Simulation summary

With HSE06, we obtain for Fe on Si's site in 4H-SiC (P63mc) (4H polytype, charge +2, spin 1, on the hexagonal site of Si, about C3v symmetry, nucleus: Si with 4 C at 1.87 to 1.92 Å, 3.11 Å from the atom with the most spin, mean of 9 alike) (remark: may be spin-contaminated; the isotropic part lacks core polarization) an A_iso(²⁹Si) of -13.8 MHz and an axial component b of the ²⁹Si hyperfine tensor (A∥ = a + 2b) of -1.19 MHz.